DFT results

r2SCAN gives the (10-11) surface of Nb3W2Mo2 (R-3m) (3.8 Å film) a vacuum work function of 4.05 eV.
r2SCAN predicts that the (100) surface of AuAg4In (C2/m) (4.3 Å film) (remark: doubtful: the k-mesh, or the interpolation on it, may be too coarse) has a vacuum work function of 4.08 eV.
PBEsol gives a film with its surfaces parallel to the (010) planes of Mg2PtAg3O6 (about 14 Å thick ({11-20} on the underlying hexagonal axes), with Ba for the outermost Mg) a vacuum work function of 2.70 eV.
HSE06 gives the (010) surface of Ag3Zn2F8 (C2/m) (9.6 Å film) a vacuum work function of 7.50 eV.
r2SCAN gives the (110) Au2GaSb surface (I-42d) (8.0 Å film) (remark: doubtful: the cells may differ in a second way, such as a distortion that only some of them made, so their differences needn't come from the stated change) a vacuum work function of 4.77 eV.
HSE06 predicts that the (010) surface of Ba2Ag2Sn (C2/c) (9.4 Å film) (remark: doubtful) has a vacuum work function of 2.72 eV.
GAM gives the (110) Ru2Rh2NiAl5 surface (P4mm) (8.4 Å film) a vacuum work function of 4.64 eV.
HSE06 predicts that the (110) ScTiIrNi surface (F-43m) (8.8 Å film) has a vacuum work function of 3.81 eV.
r2SCAN predicts that the (100) BaVNiAs2 surface (I-4m2) (5.9 Å film) (remark: doubtful) has a vacuum work function of 3.56 eV.
HSE12 gives a (100) film of BaMg2Ge2 (about 9 Å thick, with Cd for the outermost Mg) (remark: doubtful: this k-mesh is coarse for a metal) a vacuum work function of 3.22 eV.
r²SCAN+rVV10 gives the (001) Y4CoPd surface (C2/c) (5.1 Å film) a vacuum work function of 2.87 eV.
TASK gives the (10-10) surface of In2GaN3 (P-3m1) (11.0 Å film) a vacuum work function of 5.09 eV.